First-principles data

vdW-DF2 gives substitutional Ba on the Sr site in Sn2Zn2CaSr (space group P3m1, trigonal) (1 in 4) a density of states within about 0.4 eV of the Fermi level of 0.199 states/eV per atom.
TPSS gives a neutral missing Sn atom in L21 SnRu2Zr (32-atom cell, from the pure elements) (remark: doubtful: it includes the strain energy of another functional's geometry) a defect formation energy of 5.87 eV.
TASK predicts that a (100)-oriented TaMg2N3 surface (space group Cmc21, orthorhombic) (5.1 Å film) has an ionization potential of 4.39 eV.
MACE-MPA-0 (machine-learned potential) predicts that Ag2PtY3 (space group P4/mmm, tetragonal) has a volume of 23.3 Å³ per atom.
DFT (PBEsol) gives a (110)-oriented Pd2ScY surface (space group P4/mmm, tetragonal) (7.1 Å film) a surface energy of 1.18 J/m².
r2SCAN meta-GGA predicts that Mg substituting for Cu (site 1 of 2) in BaCu3O4 (space group Cmmm) (1 in 12) (remark: doubtful) has a substitution energy of -3.29 eV.
HSE06 hybrid DFT gives a neutral missing Mg atom (site 1 of 3) in Mg5CaP4 (space group P-3m1, trigonal) (40-atom cell) a theoretical widest gap near the Fermi level of 1.851 eV and a theoretical gap between filled and empty levels of 0.000 eV.
SOGGA predicts that a (100)-oriented V2BiYO8 surface (space group I-4m2, tetragonal) (3.6 Å film) (remark: doubtful: it includes the strain energy of another functional's geometry) has a surface energy of 0.52 J/m².
optPBE-vdW gives a neutral C interstitial defect in GaZn3Ca2Ge4 (space group P-4m2, tetragonal) (30-atom cell) a density of states within about 0.4 eV of the Fermi level of 0.245 states/eV per atom.
r2SCAN+D4 predicts that a (100)-oriented Cu2AgMg surface (space group I-4m2, tetragonal) (7.7 Å film) (remark: doubtful) has a density of states within about 0.2 eV of the Fermi level of 0.299 states/eV per atom.
r2SCAN meta-GGA predicts that substitutional Ir on the Ni site (site 1 of 2) in ZnNi4O8 (space group R-3m, rhombohedral) (1 in 8) (remark: not the ground state; doubtful: the cells may differ in a second way, such as a distortion that only some of them made, so their differences needn't come from the stated change) has a density of states within about 0.4 eV of the Fermi level of 0.249 states/eV per atom and a spin polarisation near the Fermi level of 24.51 %.
DFT (PBEsol) gives substitutional Ga on the B site in Rh6BSn4 (space group P63/mmc, hexagonal) (1 in 4) a substitution energy of 2.00 eV.
HSE06 hybrid DFT predicts that a (110)-oriented ScSbSe surface (space group P4/nmm, tetragonal) (10.7 Å film) (remark: doubtful: it includes the strain energy of another functional's geometry) has a surface energy of 0.41 J/m².
HSE06 hybrid DFT predicts that neutral antisite Ir on the Al sublattice in Al4IrCaSi2 (space group P4/mmm, tetragonal) (32-atom cell) has a density of states within about 0.4 eV of the Fermi level of 0.218 states/eV per atom.
HSE03 predicts that a (100)-oriented Hg3SeTe2 surface (space group I-4m2, tetragonal) (6.8 Å film) has an ionization potential of 5.28 eV.
TASK gives a neutral Ar interstitial defect in VNbI6 (space group P-31m, trigonal) (24-atom cell) a theoretical gap between filled and empty levels of 0.191 eV.
rVV10 predicts that P substituting for S (site 2 of 3) in Sn4Ge4S3Se5 (space group Pm) (1 in 6) has a theoretical widest gap near the Fermi level of 0.713 eV and a theoretical gap between filled and empty levels of 0.000 eV.
PET-OMAD-S (machine-learned potential) predicts that AlGaTi4N2 (space group P-6m2, hexagonal) has a lowest optical phonon at the zone centre (negative if imaginary) of 98.24 cm⁻¹.
r2SCAN meta-GGA predicts that a (110) film of Sr2Au2Bi (about 14 Å thick (on the ordered crystal's own axes), with Ba for the outermost Sr) has a density of states within about 0.2 eV of the Fermi level of 0.318 states/eV per atom.
HSE06 hybrid DFT predicts that Ag2Pt7 (space group P-31m, trigonal) has a density of states within about 0.2 eV of the Fermi level of 0.805 states/eV per atom.
DFT (PBEsol) gives a (0001)-oriented NiSr8Ba6 surface (space group R-3, rhombohedral) (13.9 Å film) a surface energy of 0.34 J/m².
HSE06 hybrid DFT predicts that a neutral missing Mg atom (10-fold site) in Co2La4Mg3 (space group P2/m, monoclinic) (36-atom cell) has a density of states within about 0.4 eV of the Fermi level of 0.701 states/eV per atom.
HSEsol predicts that a neutral missing Au atom in Au2Ca (space group Imma, orthorhombic) (24-atom cell) has a density of states within about 0.4 eV of the Fermi level of 0.289 states/eV per atom.
r2SCAN+rVV10 predicts that Fe substituting for Mn (6-fold site) in Cr3Mn3Te8 (space group R-3m) (1 in 6) has a density of states within about 0.4 eV of the Fermi level of 0.248 states/eV per atom, a spin polarisation near the Fermi level of 74.61 %, a net spin moment of the cell of 45 μB and a largest spin moment on one atom of 4.386 μB.
SG4 gives Ti substituting for Ru in RuH (space group Fm-3m) (1 in 16) a substitution energy of -2.32 eV.
SCAN+rVV10 predicts that MoSnIn2O8 (space group Cmmm, orthorhombic) has a hole mass (harmonic mean over directions) of 1.815 m_e.
r2SCAN meta-GGA gives Ni2Cu3Ag4 (space group C2/m, monoclinic) a volume of 13.8 Å³ per atom.
r2SCAN+rVV10 gives substitutional F on the O site (next to 2 Mn and 1 Pd) in a sheet of PdMnO4 (1 in 24) (remark: not the ground state) an ionization potential of 7.44 eV.
DFT-LDA predicts that substitutional Cd on the Al site in AlMo2Nb2C3 (space group P63/mmc, hexagonal) (25% Cd) has a density of states within about 0.4 eV of the Fermi level of 0.441 states/eV per atom.
r2SCAN+D3(BJ)-ATM gives a (11-20)-oriented ScY3C2Se2 surface (space group P3m1, trigonal) (3.7 Å film) an ionization potential of 3.74 eV.
r2SCAN+SOC predicts that neutral antisite Pd on the Hf sublattice in Pd9Hf2Mg (space group P4/mmm, tetragonal) (24-atom cell, from the pure elements) has a defect formation energy of 3.84 eV.
SevenNet-0 (machine-learned potential) predicts that substitutional Be on the Al site (site 1 of 2) in Al2Ga3In3As8 (space group Cm, monoclinic) (1 in 6) has a substitution energy of 0.81 eV.